DFT results

Task: estimate the rev-vdW-DF2 result for PtSeTe (space group P3m1) (-2.4% biaxial strain in the (10-10) plane).
Answer: volume 22 A^3/atom

Task: estimate the GGA-PBE result for trigonal NbAlN2 (space group P-3m1, no. 164).
Answer: calculated energy gap 0.0 eV

Q: What does PBE+D3(BJ) give for monoclinic MgSn3Zn2O6 (space group Pm, no. 6) ((001) plane strained biaxially by -0.5%)?
A: The lattice parameter a is 4.948 Å, the b lattice parameter is 3.318 Å, the cell parameter along the c axis is 11.39 Å, the ρ_calc is 5.398 g cm⁻³, the mean NN distance is 2.031 Å and the shortest O–neighbor distance in the first coordination shell is 1.934 Å.

Q: What does optB88-vdW give for tetragonal Mg2LiIr3In2 (space group P-4m2, no. 115) (lattice fixed to that of Mg2LiNi3In2)?
A: The DOS(E_F) is 0.252 states/eV per atom.

Task: estimate the GGA-PBE result for monoclinic TaSbS5 (space group P2/m, no. 10).
Answer: D(E) averaged from about 0.4 eV below to about 0.4 eV above E_F 0.299 states/eV per atom

Task: estimate the rigid-ion Morse (force field) result for trigonal ordered Mg0.5Zn0.5O (space group P3m1, no. 156) ((0001) plane strained biaxially by +1%).
Answer: volume 12 A^3/atom

Task: estimate the MACE-MPA-0 (machine-learned potential) result for tetragonal ordered Cd0.5Zn0.5O (space group P-4m2, no. 115).
Answer: ΔH_f -1.3 eV atom⁻¹

Q: What does PET-OMat-S (machine-learned potential) give for monoclinic ordered Zr0.5Hf0.5Si (space group P2_1/m, no. 11)?
A: The Voigt–Reuss–Hill shear modulus is 88.81 GPa and the isotropic Young's modulus in the Voigt–Reuss–Hill (VRH) scheme is 220.9 GPa.